Hf2Zr3N5 (space group I4/mmm), (001) surface, 11.3 Å film by DFT (PBEsol) (remark: doubtful) => E_vac − EF 2.5 eV
Mg3Au2Zn4 (space group #12), (010) surface, 4.3 Å film by DFT (PBEsol) => E_vac − EF 4.0 eV